First-principles data

With HSE06, we obtain for Cs$_4$RbCuSb$_2$ (R$\bar{3}$m) a theoretical largest E$_g$ near the Fermi energy of 1.284 eV and a theoretical gap between the highest occupied and lowest unoccupied levels of 1.284 eV.
With r²SCAN, we obtain for NiPtSe4 (P1) (remark: doubtful: it includes the strain energy of another functional's geometry) a formation enthalpy of -0.37 eV per atom.
Calculations on the point defect Rh$_\text{W}$ in D019 WIr$_3$ (substitution level 1/6) with MS-PBEl yield a density of states N(E) averaged over approximately E$_F$ ± 0.4 eV of 0.699 states/eV per atom.
Calculations on Rh2PdZn3 (P4/mmm) with r2SCAN+D3(BJ)+SOC (remark: doubtful: it includes the strain energy of another functional's geometry) yield a formation enthalpy of -0.52 eV per atom.
With PET-OMat-S (machine-learned potential), we obtain for Hf$_3$Pt$_2$NiAl$_3$ (P$\bar{6}$2m) a VRH shear modulus G of 65.29 GPa, a VRH Young's modulus of 171.2 GPa, a C11 of 237.4 GPa, a C12 of 94.44 GPa, a C13 of 131.9 GPa and a C33 of 173.0 GPa.
Calculations on the (100) surface of LaCoAl (Pbcm) (5.6 Å film) with r2SCAN+rVV10 yield a density of states N(E) averaged over approximately E$_F$ ± 0.2 eV of 0.737 states/eV per atom.
With PET-OMat-S (machine-learned potential), we obtain for the point defect Rh$_\text{Pt}$ (site 2 of 2) in SnPt$_4$S$_{10}$ (P$\bar{1}$) (substitution level 1/8) (remark: doubtful: it includes the strain energy of another functional's geometry) a substitution energy E$_{sub}$ of 0.12 eV.
With r2SCAN+rVV10, we obtain for Sc$_2$Ni$_4$GaGe$_3$ (P$\bar{4}$m2) a density of states N(E) averaged over approximately E$_F$ ± 0.4 eV of 0.573 states/eV per atom.
With vdW-DF3-opt1, we obtain for the (11-20) surface of HgZn2S2Se (R3m) (9.8 Å film) (remark: doubtful: it includes the strain energy of another functional's geometry) a surface energy per unit area of 0.32 J/m^2.
With GGA-PBEsol, we obtain for the point defect Ag$_\text{Al}$ in 3R-copper aluminum oxide (substitution level 1/16) a theoretical largest E$_g$ near the Fermi energy of 1.662 eV and a theoretical gap between the highest occupied and lowest unoccupied levels of 0.087 eV.
With HISS+SOC, we obtain for a Ti$_3$Zn$_2$Ga(1 1 0) slab (P4/mmm) (4.0 Å thick film) an E$_{vac}$ − E$_F$ of 3.81 eV.
With vdW-DF3-opt1, we obtain for the (1 1 0) face of strontium pyrotantalate (Sr$_2$Ta$_2$O$_7$) (C2/m) (16.7 Å thick film) (remark: doubtful: it includes the strain energy of another functional's geometry) a surface energy per unit area of 0.73 J/m^2.
Calculations on tantalum-site vanadium in TaCo$_2$ (Fd$\bar{3}$m) (substitution level 1/8) with r²SCAN yield a density of states N(E) averaged over approximately E$_F$ ± 0.4 eV of 0.989 states/eV per atom, a spin polarisation near the Fermi level of -1.00 %, a total spin magnetic moment of the cell of 25.18 Bohr magnetons and a maximum site-projected spin moment of 1.608 Bohr magnetons.
Calculations on CoNi$_3$Cu$_4$ (Fmm2) with PET-OMat-S (machine-learned potential) yield a volume per atom of 11.3 A^3/atom.
With LDA, we obtain for MnCoPt$_2$Ni$_2$ (P2/m) (remark: doubtful: it includes the strain energy of another functional's geometry) a formation enthalpy of 0.02 eV per atom.
With HSE12, we obtain for a 2D sheet of ordered Cd$_{0.5}$Hg$_{0.5}$Te (P2$_1$/c) (layer number N = 1) a theoretical lowest direct bandgap of 2.439 eV.
Calculations on Pd$_8$AuSn$_2$ (C2/m) with r²SCAN yield a theoretical band gap of 0.00 eV.
Calculations on the point defect Mo$_\text{Co}$ in PdCoO$_2$ delafossite (substitution level 1/7) with LDA yield a density of states N(E) averaged over approximately E$_F$ ± 0.4 eV of 0.532 states/eV per atom, a spin polarisation near the Fermi level of 8.04 %, a total spin magnetic moment of the cell of 1.25 Bohr magnetons and a maximum site-projected spin moment of 0.757 Bohr magnetons.
With PBEsol+DMFT, we obtain for a Fe$_5$B$_2$(1 0 0) slab (Cmmm) (5.8 Å thick film) a largest screened d-shell local moment in the paramagnetic phase of 2.680 Bohr magnetons and a highest instantaneous on-site magnetic moment of the d electrons of 2.862 Bohr magnetons.
Calculations on a Sr$_5$Ga$_2$(0 0 1) slab (C2/c) (8.1 Å thick film) with r2SCAN+D3(BJ) yield a surface energy per unit area of 0.65 J/m^2.
With r²SCAN, we obtain for La2FeCoGe4 (#6) a net spin moment of 0.22 Bohr magnetons per atom.
With r²SCAN, we obtain for the point defect V$_\text{N}$ (q = 0) (site 4 of 6) in Ga$_2$AlN$_3$ (Pm) (48-atom supercell, referenced to the pure elements) an E$_{form}$ of 5.72 eV.
Calculations on Ag$_2$Al$_2$S$_3$O (C2) with GGA-PBEsol (remark: doubtful: the cell and its end members may not have kept one structure) yield an E$_{mix}$ (ref. AgAlS$_2$ and AgAlO$_2$, both I$\bar{4}$2d) of 26.47 meV per atom.
Calculations on a Tl$_2$HSBr(1 0 0) slab (P2$_1$/m) (6.0 Å thick film) with r²SCAN yield an E$_{vac}$ − E$_{CBM}$ of 2.51 eV.